Computed values

rev-vdW-DF2 predicts that the reaction Ru(Me-amd)2(CO)2* → Ru(Me-amd)2(CO)* + CO* on Al-terminated RuAl(100) precovered with 1.9 CH3CH(CH2)CH3 per nm² (1.61 nm² cell, Me-amd: N,N'-dimethylacetamidinate) (remark: this method missed its lab check on clean surfaces' barriers; the saddle has no imaginary mode on a rigid slab; DFT didn't follow the whole path) has an activation energy from the adsorbed reactant of 0.50 eV and a TS energy vs. gas-phase reactant of -2.03 eV.
r2SCAN+rVV10//rev-vdW-DF2 gives the surface reaction CH3OH_ads → CH3_ads + OH_ads on Mo(321) with an I precoverage of 6.3 × 10¹⁴ atoms/cm² (1.11 nm² surface supercell) (remark: the same calculation in rev-vdW-DF2 missed its lab check on clean surfaces' barriers; a structure isn't fully relaxed; the program warned about an electronic state) an activation energy from the adsorbed reactant of 1.12 eV, a reverse barrier referenced to the products adsorbed separately of 2.65 eV, a TS energy vs. gas-phase reactant of 0.26 eV and a transition-state destabilization relative to the clean surface, both energies referenced to the gas (positive = less stable) of 0.69 eV.
r2SCAN+rVV10//rev-vdW-DF2 predicts that the reaction Me-amd* → CH3CNCH3* + CH3N* on Al-terminated Ni2Al3(10-11) (Me-amd: N,N'-dimethylacetamidinate) (remark: the same calculation in rev-vdW-DF2 missed its lab check) has an activation energy from the adsorbed reactant of 0.67 eV.
r2SCAN+rVV10//rev-vdW-DF2 gives the reaction Al(C2H5)F2* → Al(C2H5)F* + F* on Al-terminated NiAl(100) (remark: the same calculation in rev-vdW-DF2 missed its lab check) an activation energy from the adsorbed reactant of 0.56 eV and a TS energy vs. gas-phase reactant of -2.38 eV.
r2SCAN+rVV10//rev-vdW-DF2 gives the reaction Ir(cyclo[CH2CH2CHCHCH2CHCHCH])(MeCp)* → Ir(MeCp)* + cyclo[CH2CH2CHCHCH2CHCHCH]* on Ir(100) (remark: the same calculation in rev-vdW-DF2 missed its lab check; an adsorbate's ring lies on the surface, and has nearly left its metal; close to its periodic image, so may depend on the cell's size; DFT didn't follow the whole path) an activation energy from the adsorbed reactant of 1.18 eV.
optB88-vdW//rev-vdW-DF2 predicts that the reaction C2H5* → CH3* + CH2* on Co/Si-terminated CoSi2(110) (remark: the same calculation in rev-vdW-DF2 missed its lab check) has an activation energy from the adsorbed reactant of 1.50 eV.
rev-vdW-DF2 gives the reaction (Cp)* → cyclo[CCHCHCHCH]* + H* on Sc/Si-terminated ScSi(010) (axes c < a < b) (remark: this method missed its lab check) an activation energy from the adsorbed reactant of 1.57 eV.
RPBE//rev-vdW-DF2 gives the reaction Al(C2H5)2(acac)* → Al(C2H5)(acac)* + C2H5* on Al/Cu-terminated θ-CuAl2(101) (acac: acetylacetonate) (remark: the saddle has no imaginary mode on a rigid slab; the surface itself rearranges; the barrier may be too low, as DFT didn't follow the whole path; the barrier may be far too high, as the path may not begin at the reactant's lowest pose; the reactant is unbound in this method, so this means little) an activation energy from the adsorbed reactant of 1.11 eV.
RPBE//rev-vdW-DF2 predicts that the reaction Ti(CH3)2Cp2* → Ti(CH3)2(Cp)* + (Cp)* on Si-terminated C54-TiSi2(111) precovered with 5.5 I per nm² (1.82 nm² surface supercell) (remark: the surface itself rearranges; DFT didn't follow the whole path; the reactant is unbound in this method, so this means little) has an activation energy from the adsorbed reactant of 2.07 eV.
RPBE//rev-vdW-DF2 predicts that CH2CH* dissociation to C2H2* + H* on the (110) face of Al-terminated D0₂₃ (ZrAl3-type) ZrAl3 has an activation energy from the adsorbed reactant of 1.11 eV.
RPBE//rev-vdW-DF2 gives the reaction Ru(cymene)(chd)* → Ru(cyclo[C(CH(CH2)(CH3))CHCHC(CH3)CHCH])(chd)* + H* on Ru(10-15) precovered with 11.8 H per nm² (1.69 nm² cell, chd: 1,3-cyclohexadiene, cymene: p-cymene) (remark: an adsorbate's ring lies on the surface, and has nearly left its metal; an adsorbed state may be short-lived; it may split as it lands; the barrier may be far too high, as the path may not begin at the reactant's lowest pose; the reactant is unbound in this method, so this means little) an activation energy from the adsorbed reactant of 1.29 eV.
r2SCAN+rVV10//rev-vdW-DF2 predicts that SiHCl3* ⟶ SiHCl2* + Cl* on a 10.1 nm⁻² F-precovered, Si-terminated RhSi(011) surface (MnP type, b < a < c) (1.58 nm² surface supercell) (remark: the same calculation in rev-vdW-DF2 missed its lab check on clean surfaces' barriers; the surface itself rearranges; the layer rearranges into a lower form than its reference; the layer has a lower arrangement that the search missed; counts from the reactant's rearranged layer; the top may be too high, as its layer is in a higher form than the reactant's; may include a further rebuilding of the surface) has an activation energy from the adsorbed reactant of 2.00 eV.
optB88-vdW//rev-vdW-DF2 predicts that the reaction SiH3CH3* → CH3* + SiH3* on Ru/Si-terminated CsCl-type RuSi(110) precovered with 8.2 CH3 per nm² (0.97 nm² cell) (remark: the same calculation in rev-vdW-DF2 missed its lab check on clean surfaces' barriers; the surface itself rearranges; the layer rearranges into a higher form than its reference, and a lower one may exist; the saddle has no imaginary mode on a rigid slab; the saddle is mainly another motion than the bond's breaking) has an activation energy from the adsorbed reactant of 2.21 eV and a reverse barrier referenced to the products adsorbed separately of 1.10 eV.
optB88-vdW//rev-vdW-DF2 gives the reaction MoBr* → Mo* + Br* on Mo/Si-terminated tetragonal MoSi2(110) (remark: the same calculation in rev-vdW-DF2 missed its lab check; the saddle has no imaginary mode on a rigid slab) an activation energy from the adsorbed reactant of 0.84 eV.
r2SCAN+rVV10//rev-vdW-DF2 predicts that the reaction SiH2I2* → SiHI2* + H* on Si-terminated IrSi(011) (axes b < a < c) precovered with 2.5 CH2CHCH2 per nm² (1.57 nm² cell) (remark: the same calculation in rev-vdW-DF2 missed its lab check on clean surfaces' barriers; it may split as it lands) has an activation energy from the adsorbed reactant of 0.31 eV.
RPBE//rev-vdW-DF2 predicts that the SiH2I–I bond-breaking step SiH2I2* → SiH2I* + I* on Si-terminated Mo3Si(110) with 3.7 PF3 nm⁻² preadsorbed (1.35 nm² surface supercell) (remark: the layer rearranges into a higher form than its reference, and a lower one may exist; only an estimate, as no saddle converged; the reactant is unbound in this method, so this means little) has an activation energy from the adsorbed reactant of 0.07 eV.
r2SCAN+rVV10//rev-vdW-DF2 predicts that the reaction NiCp(NO)* → Ni(cyclo[CCHCHCHCH])(NO)* + H* on Si-terminated NiSi2(111) precovered with 2.6 N(CH3)2 per nm² (1.15 nm² surface supercell) (remark: the same calculation in rev-vdW-DF2 missed its lab check on clean surfaces' barriers; the barrier may be too low, as DFT didn't follow the whole path) has an activation energy from the adsorbed reactant of 1.44 eV and a TS energy vs. gas-phase reactant of -0.06 eV.
RPBE//rev-vdW-DF2 predicts that the dissociation step H2(a) → 2 H(a) over Rh(111) with an adlayer of 4.0 CHC per nm² (1.01 nm² surface supercell) (remark: the surface itself rearranges; an adsorbed state may be short-lived; the top lies below the separated reactants or products) has an activation energy from the adsorbed reactant of -0.01 eV.
r2SCAN+rVV10//rev-vdW-DF2 predicts that the reaction HfH(cyclo[CCHCHCHCH])(NH)Cl* → HfH(NH)Cl* + cyclo[CCHCHCHCH]* on Hf/N-terminated HfN(100) (remark: the same calculation in rev-vdW-DF2 missed its lab check; the saddle has no imaginary mode on a rigid slab; an earlier saddle may be higher) has an activation energy from the adsorbed reactant of 1.11 eV.
RPBE//rev-vdW-DF2 predicts that the elementary step Si3H8* → SiH3SiH2SiH2* + H* on NiSi(111) (Ni/Si termination, CH2CHCH2 precoverage 1.7 nm⁻²) (1.16 nm² surface supercell) (remark: the saddle has no imaginary mode on a rigid slab; the saddle is mainly another motion than the bond's breaking; the reactant is unbound in this method, so this means little) has an activation energy from the adsorbed reactant of 0.23 eV.
optB88-vdW//rev-vdW-DF2 predicts that SiBrN(CH3)2* → N(CH3)2* + SiBr* on the Si-terminated HfSi(210) surface (b < c < a) (remark: the same calculation in rev-vdW-DF2 missed its lab check) has an activation energy from the adsorbed reactant of 0.82 eV.
RPBE//rev-vdW-DF2 predicts that Ta(CH3)3Cl2* → Ta(CH3)3Cl* + Cl* on I-precovered, Si-terminated TaSi2(10-12) (6.5 I/nm²) (1.53 nm² surface supercell) (remark: the surface itself rearranges; an adsorbed state may be short-lived; the saddle has no imaginary mode on a rigid slab; the layer rearranges into a higher form than its reference, and a lower one may exist; the search may have missed a lower arrangement of the layer; the saddle is mainly another motion than the bond's breaking; the reactant is unbound in this method, so this means little) has an activation energy from the adsorbed reactant of 2.70 eV.
r2SCAN+rVV10//rev-vdW-DF2 gives AlHI* dissociating to AlH* + I* on Al/Cu-terminated η2-CuAl(001) (b < c < a) (remark: the same calculation in rev-vdW-DF2 missed its lab check) an activation energy from the adsorbed reactant of 0.39 eV.
rev-vdW-DF2 predicts that C–F bond scission of adsorbed CF to C* and F* on Pt(111) (remark: this method missed its lab check) has an activation energy from the adsorbed reactant of 1.81 eV.